First-principles data

Calculations on an O atom (in OH; bonded to H, and to Si of the surface) of reacted H2O2 (split into OH (on Ge and Si) and OH (on Si)) on pristine Si0.5Ge0.5(100) with buckled dimers in a p(2×2) arrangement (0.82 nm⁻² coverage) with r²SCAN ΔSCF on r²SCAN+rVV10 geometries (remark: one random arrangement of the alloy; other products may be lower) yield a binding energy Eb of the oxygen 1s level with respect to the vacuum level of the surface without adsorbates (calibrated to one measured line) of 537.15 eV.
Calculations on the ligand transfer O* + Hhfac → O-H* + hfac*, which hands hfac to a top Ga atom (originally bonded to 3 O) on adsorbate-free β-Ga2O3(010) (1.37 nm² surface cell) with RPBE//r²SCAN+rVV10 (remark: not checked against measurements; the surface is metastable, as it has a lower form) yield a reaction energy from the separated reactants to the product, in the surface's lowest form found of -1.81 eV.
With ωB97M-V/SMD//B3LYP-D4, we obtain for the aqueous cleavage of the Si-C bond of SiF3-CH2OH (a cluster model of a low-k film, as made or after a plasma) by OH⁻ (3 additional explicit H₂O, etchant at 1 mol L⁻¹, associative reaction path) (remark: this method missed its lab check; the change with temperature is unreliable) a Gibbs free energy of activation ΔG‡ at 80 °C for the greatest climb from the reactants or any previously reached minimum of 139.7 kJ/mol and a log10(k_Eyring/s⁻¹) per bond at 80 °C with 1 mol/L etchant of -7.8.
Calculations on the reaction GeCl2(g) + Cl* → GeCl3* (insertion in a surface bond) at a surface Ge atom on Ge(110) surface covered with adsorbed chlorine (1.36 nm² surface cell) with RPBE//r²SCAN+rVV10 (remark: not checked against measurements; includes the strain of a crowded layer) yield an adsorption energy before reaction (negative if bound) of 0.14 eV and a ΔE_rxn from the separated reactants to the product of 1.98 eV.
Calculations on a shorted capacitor of wurtzite Ga0.67Sc0.33N (0001) between Ni-ended NiAl(001) electrodes (8 cation planes thick, ordered alloy with zigzag chains of the rarer cation, CsCl-type NiAl strained to fit the film, abrupt single-domain model, at the interface that the polarization points away from) with r²SCAN+rVV10 (remark: not checked against measurements) yield a number of contacts per unit area between film N and electrode Ni atoms of 11.7 per nm², a shortest distance from a film nitrogen atom to an electrode nickel atom of 1.84 angstrom, an average N(film)–Ni(electrode) contact distance of 1.94 angstrom, a number of contacts per unit area between film Ga and electrode Ni atoms of 5.9 per nm², a shortest distance from a film gallium atom to an electrode nickel atom of 2.65 angstrom and an average Ga(film)–Ni(electrode) contact distance of 2.74 angstrom.
With RPBE ΔSCF on r²SCAN+rVV10 geometries, we obtain for a Cl atom (bonded to Si, and to Ru of the surface; one of 2 alike) of intact adsorbed SiMeCl3 on bare Ru(0001) (coverage 0.99 per nm²) (remark: its lab check passed, but had no case like this; at best metastable, as a reacted form is lower) a Cl 2p3/2 core-level binding energy (CLBE, Fermi-level reference, aligned to one measured peak) of 200.33 eV.
Calculations on a Sn atom (in ClHOSn; bonded to O and Cl, and to 2 O of the surface) of the adsorbed product of the step O-SnCl3* + H2O → O-SnCl2(OH)* + HCl (earlier: SnCl4 binds at O-H and loses Cl as HCl) on hydroxylated wurtzite ZnO(0001) (5.6 bridging OH/nm²) (0.92 nm⁻² coverage) with HSE06 ΔSCF on r²SCAN+rVV10 geometries (remark: not checked against measurements; the slab has an unscreened polarization field; the product may have lower forms; less sure, as electrons probably drifted into a level that the hole pulls down) yield a tin 3d5/2 core-electron binding energy shift (ΔCEBE) from Sn bonded to 4 Cl in gaseous SnCl4 of -4.91 eV.
With r²SCAN molecular dynamics, we obtain for the recoil ejection of F from the surface of initially bare Mo(110), then modified (added F: 14.3 per nm²) (kick along the outward normal to the F atom, which has 2 F-Mo bonds to the surface and is outermost, 0.84 nm² cell at 0 K) (remark: this method missed its lab check on differences between elements' cohesive energies) an Eth for recoil ejection of 5.35 eV and a threshold recoil energy normalized to the frozen-atom removal energy of 1.04.
Calculations on the aqueous Si(CH3)(NH2)2-NHSiH3 + H2PO4⁻ reaction (Si–N cleavage, SiCN cluster model) (3 additional explicit H₂O, etchant at 1 mol L⁻¹, associative reaction path) with r²SCAN-D4/SMD//B3LYP-D4 (remark: this method missed its lab check; the change with temperature is unreliable; probably overstates the barrier, as another protonated group would leave first; ωB97M-V's Si-N barriers are far below those from measured etch rates) yield a log10(k_Eyring/s⁻¹) per bond at 80 °C with 1 mol/L etchant of 7.0 and a log10(k_Eyring/s⁻¹) per bond at 160 °C with 1 mol/L etchant of 6.8.
With binary-encounter-Bethe (BEB) theory on G0W0 levels//ωB97X-D3(BJ), we obtain for gaseous AlCl (name: aluminium monochloride) (remark: not checked against measurements) a total electron-impact ionization cross section at 70 eV of 7.07 Å², a total electron-impact ionization cross section at 100 eV of 6.47 Å², a total electron-impact ionization cross section at 200 eV of 4.71 Å², a total electron-impact ionization cross section at 500 eV of 2.59 Å² and a total electron-impact ionization cross section at 1000 eV of 1.52 Å².
Calculations on the second saddle point on the pathway for aqueous-phase Si–N cleavage by HF in a Si(OH)3–NHSi(NH2)3 cluster representing silicon nitride (3 further explicit waters, etchant at 1 mol/L, associative path; at this point: Si-N breaks) with B3LYP-D4/C-PCM yield a distance between the central Si and the leaving N of 2.405 angstrom and a magnitude of the imaginary frequency ν‡ of 136 cm^-1.
Calculations on a short-circuited bottom SrRuO3(001) (SrO-terminated) / tetragonal P4mm PbTiO3(001) / top Pd(001) capacitor (17 cation planes thick, ending in TiO2, cubic perovskite SrRuO3 and fcc Pd strained to fit the film, abrupt single-domain model, polarized away from the top interface, at the interface that the polarization points toward) with r²SCAN+rVV10 (remark: not checked against measurements) yield an interplanar distance from the film's interfacial cation layer to the nearest electrode plane of 1.94 angstrom, a buckling of the first electrode layer of 0.27 angstrom, a net Bader charge on the half of the electrode adjacent to the interface of -0.24 e/nm², an average Bader charge of the film's outermost O atoms of -1.29 e and a maximum protrusion of film oxygen beyond the film's outermost cations of -0.19 angstrom.